Simulation summary

Formula, Space group, Method, ε1 at 633 nm, ε2 at 633 nm
Ta2Nb2Tc, I4/mmm, DFT (r2SCAN), 0.06, 25